Computed values

At the r²SCAN level, Y5Mg4Zn (P4/mmm) shows a unscreened plasma energy of free electrons of 3.12 eV, a least unscreened plasma energy over polarisations of 3.04 eV, a lowest plasmon of 11.82 eV, a plasmonic quality −ε1/ε2 at 633 nm of 0.12, a sunlight absorbed by an opaque piece of 44 % and a daylight through a 10 nm film of 29 %.
According to r²SCAN, Zr4NiN2 (Cmcm) has a unscreened plasma energy of free electrons of 3.23 eV, a least unscreened plasma energy over polarisations of 2.25 eV, a lowest plasmon of 16.51 eV, a sunlight absorbed by an opaque piece of 47 %, a daylight through a 10 nm film of 30 % and a width of hyperbolic range of 0.00 eV.
At the r²SCAN level, Ba2PdPt3As4 (P-4m2) shows a unscreened plasma energy of free electrons of 4.04 eV, a least unscreened plasma energy over polarisations of 2.05 eV, a lowest plasmon of 12.88 eV, a plasmonic quality −ε1/ε2 at 633 nm of 0.46, a sunlight absorbed by an opaque piece of 45 % and a daylight through a 10 nm film of 48 %.
According to r²SCAN, VRh5Ir6 (Immm) has a unscreened plasma energy of free electrons of 5.23 eV, a least unscreened plasma energy over polarisations of 4.71 eV, a plasmonic quality −ε1/ε2 at 633 nm of 0.67, a sunlight absorbed by an opaque piece of 20 %, a daylight through a 10 nm film of 8 % and a width of hyperbolic range of 0.00 eV.